DFT results

Task: estimate the r²SCAN result for YAu2Zn3 (P6/mmm) (remark: metallic, and in good metals electrons carry most of the heat).
Answer: electronic thermal conductivity by Wiedemann Franz at 300 K 23 W/(m K), bulk over shear modulus 2.38, longitudinal sound speed 4.09 km/s, transverse sound speed 2.12 km/s, mean sound speed 2.37 km/s, Debye temperature 270 K and minimum lattice thermal conductivity 0.68 W/(m K)

Q: What does r²SCAN+U give for rhombohedral lithium chromium tantalum oxide LiCr2TaO6 (R3)?
A: The distance to the next valence band of its spin is 0.00 eV.

Q: What does r²SCAN+rVV10 give for triclinic Rb2SbCl3F2 (P-1)?
A: The electrons per atom (filled shells, Rb 4p) is 6.0, the band centre from the valence band top (filled shells, Rb 4p) is -9.62 eV, the electrons per atom (filled shells, Sb 5s) is 1.8, the band centre from the valence band top (filled shells, Sb 5s) is -6.86 eV, the electrons per atom (filled shells, Sb 5p) is 1.4 and the band centre from the valence band top (filled shells, Sb 5p) is -4.59 eV.

Task: estimate the r²SCAN result for orthorhombic Sc-Cu-Zn compound Sc3Cu2Zn9 (Immm).
Answer: permittivity at 633 nm (ε1) -11 and permittivity at 633 nm (ε2) 12

Task: estimate the r²SCAN result for Sr2La14Cu5Zn3O32 (Pm).
Answer: volume 13.6 Å³ per atom

Q: What does r²SCAN give for hexagonal Eu-Hg compound EuHg2 (P6/mmm)?
A: The sizes of spin moments (with spin-orbit coupling, Eu) is 6.86 μB.

Task: estimate the r²SCAN result for tetragonal Ir-Ag-Ga compound Ir2AgGa2 (P4/mbm).
Answer: states at Fermi level with spin-orbit coupling 0.39 per eV per atom

Task: estimate the r²SCAN+U result for Li8Pb2Mn2O11 (P1).
Answer: electrons per atom (filled shells, O 2p) 5.1 and band centre from the valence band top (filled shells, O 2p) -2.75 eV

Task: estimate the r²SCAN result for monoclinic RbEu(SO4)2 (C2/c).
Answer: site moments (Eu) 6.02 μB

Task: estimate the r²SCAN result for Y2Pt4In3Si (P-4m2).
Answer: plasma frequency 3.93 eV, rms Fermi velocity 6.06 ×10⁵ m/s, resistivity times mean free path 19.9 ×10⁻¹⁶ Ω m², lowest plasma frequency 2.22 eV, highest plasma frequency 4.55 eV and resistivity times mean free path along best axis 14.8 ×10⁻¹⁶ Ω m²

Q: What does r²SCAN+rVV10 give for rhombohedral yttrium telluride Y2Te3 (R-3m)?
A: The energy above hull is 74 meV/atom, the cohesive energy is 4.85 eV/atom, the density is 5.39 g/cm³ and the formation energy with spin-orbit coupling is -1.602 eV/atom.

Q: What does r²SCAN+U give for SmMn7O12 (Im-3)?
A: The permittivity at 633 nm (ε1) is 1.1 and the permittivity at 633 nm (ε2) is 1.4.